Calculated properties

isolated slab with 8 metal-atom layers built from bulk ferroelectric Pca21 Hf₀.₅Zr₀.₅O₂ in the (010) orientation, polar axis along c, alternating Hf and Zr planes, 2 H₂O adsorbed per 27 Å² surface cell on each side
functional: r²SCAN+rVV10
remark: this method missed its lab check
surface formation energy (mean of both faces, relative to the crystal and free H2O at 0 K): -0.10 J m-2
ΔE per adsorbed H₂O with respect to the clean film (negative when adsorption is favored): -1.905 eV